Computed values

With RPBE, we obtain for Ba1 Ir1 Pa1 Rh1 (space group Pmmn, no. 59) (compare: elements) a volume in RPBE of 28.47 Å³ per atom and a formation energy in RPBE of -0.629 eV per atom.
Calculations on 0.7 µm of In2AsP, doped to 1e15 cm⁻³ with VASP (mBJ) yield a breakdown voltage of 28.2 V, a log10 of the tunnelling current at breakdown of -5.42 A/cm², an electrons' ionisation threshold of 3.02 eV, an electrons' drift velocity at breakdown of 0.458 10⁷ cm/s and a field at which holes ionise 10⁴ times per cm of 0.359 MV/cm.
With our DFT code (r2SCAN, Freysoldt), we obtain for Ga-doped Y$_{2}$O$_{3}$ (isolated dopant, Δμ(O) = −2 eV) (remark: Fermi level 2 eV below the conduction edge) a formation energy of 1.04 eV.
Calculations on Mo12 Ru6 Se24 Sn1 (space group P$\bar{1}$, no. 2) with r2SCAN+rVV10 yield a density of 6.90 g/cm³, an energy above competing phases of 46 meV/atom, a cohesive energy of 4.80 eV/atom and a states at Fermi level of 0.27 per eV per atom.
With r2SCAN meta-GGA, we obtain for AlB2-type NbB2 (space group P6/mmm) a volume of 9 Å³/atom.
Calculations on Ru1 S1 Te1 (space group P2$_{1}$3, no. 198) with r2SCAN+rVV10 yield an energy of formation of -0.5 eV/atom.
With DFT (PBE), we obtain for Ga4 Th3 (space group P$\bar{4}$m2, no. 115) a net moment of 0.0 μB/atom.
With r2SCAN meta-GGA, we obtain for Cu1 Na1 S2 Zn1 (space group P3m1, no. 156) an energy of formation of -0.9 eV/atom.
With PBEsol, for its lowest face, we obtain for Au1 Ba1 Si1 (space group P2$_{1}$3, no. 198) a surface energy of 0.74 J/m² and a work function of 2.31 eV.
Calculations on the (11-22) surface of AcGaSi (space group P-6m2) with r2SCAN meta-GGA yield a surface energy of 0.9 J/m2.
Calculations on diamond (C), doped with 10^19 cm⁻³ Be, grown at 1100 °C with VASP (PBEsol with hybrid band edges) (remark: an upper limit) yield a log10 of the solubility per cm³ of 10.00.
With r2SCAN meta-GGA, we obtain for barium tetragermanate (space group P$\bar{6}$c2, no. 188) a density of 4.78 g/cm³, an energy above competing phases of 22 meV/atom and a cohesive energy of 5.16 eV/atom. As measured, BaGe4O9 (hexagonal) has a density of 5.09 g/cm³.